We ran r²SCAN0 on ordered Mg0.75Zn0.25Te (space group P-43m) (remark: without LO-TO splitting) and found that its highest phonon wavenumber at q = 0 (without LO–TO splitting) is 280 cm^-1.
We ran r2SCAN on InCo2Y6 (space group Immm) and found that its magnetic moment is 0.04 μB per atom.
We ran r2SCAN on In3Se4 (space group P-3m1) and found that its bulk elastic modulus is 22 GPa.
We ran HSE06 on CsAlSe2O8 (space group P-3) and found that its computed Eg (direct) is 6.00 eV.
We ran r2SCAN on stannite-type SnHgCu2Te4 and found that its shear modulus μ is 21 GPa and its modulus of elasticity is 54 GPa.
When In2RhSi2 (space group C2/m) is calculated with r2SCAN, the volume is 18.5 Å3/atom.
We ran HSE06 on KSmPdO3 (space group C2/m) and found that its clamped-ion dielectric permittivity ε(∞) is 4.29, its lowest optical phonon frequency ω_opt(Γ) is 81 cm^-1 and its max. Gamma-point phonon frequency (incl. LO/TO splitting) is 772 cm^-1.
We ran Boltzmann equation in r²SCAN on MgAg2SiSe3S (space group Cm) and found that its relative coherence contribution to the lattice thermal conductivity at room temperature (BTE, r2SCAN) is 22.00 %, its ratio of maximum to minimum directional lattice thermal conductivity at room temperature from the Boltzmann transport equation with the r2SCAN functional is 1.44, its lattice thermal conductivity along the least conductive direction at room temperature (BTE, r2SCAN) is 0.60 W m⁻¹ K⁻¹, its r2SCAN BTE mode-averaged phonon linewidth normalized by frequency at room temperature is 6.83 % and its r2SCAN BTE lattice thermal conductivity at room temperature, averaged over x, y and z is 0.72 W m⁻¹ K⁻¹.
We ran HSE06 on Y2CSe (space group R-3m) and found that its volume is 20.1 Å3/atom.
When a Sc4C3(321) slab (space group I-43d) is calculated with r2SCAN (remark: may be polar), the surface formation energy is 2.01 J/m².
We ran a model fitted to full electron-phonon transport (PBEsol, on bands fitted to HSE06's, with spin-orbit coupling) on Bi2OS2 (space group P4/nmm) and found that its optimized power factor S²σ for electron doping (directional mean, model calibrated on full matrix elements) is 26 μW/(cm K²).
We ran G0W0@r²SCAN, with spin-orbit coupling where it matters, at 300 K on ZnAl2GeN4 (space group Pmn21) (start: r²SCAN, carriers: holes) and found that its p-type DOS effective mass md* at the G₀W₀ level is 3.56 mₑ.
We ran HSE06 on Sr2P2Se6 (space group P21/c) (temperature: 300) and found that its HSE06 BTE lattice thermal conductivity κL in the best-conducting direction at room temperature is 1.07 W m⁻¹ K⁻¹, its average isotopically pure lattice thermal conductivity at room temperature (BTE, HSE06) is 0.95 W m⁻¹ K⁻¹, its 4-phonon scattering normalised by total scattering for heat-transporting modes at room temperature (phonon Boltzmann equation, HSE06 hybrid DFT) is 8.4 %, its κ-weighted median phonon MFP (HSE06, BTE, 300 K) is 21.9 nm, its a-axis lattice thermal conductivity at room temperature (BTE, HSE06) is 0.92 W m⁻¹ K⁻¹ and its phononic thermal conductivity κph parallel to the crystallographic b axis at room temperature from the BTE at the HSE06 level is 0.90 W m⁻¹ K⁻¹.
When spinel MgSc2Se4 (space group Fd-3m) is calculated with r2SCAN, the volume is 24.9 Å3/atom.
When W5Ta3 (space group R-3m) is calculated with r2SCAN, the magnetic moment is 0.00 μB per atom.
When Na5Gd4Si4O16F (space group I-4) is calculated with r2SCAN, the volume is 12.4 Å3/atom.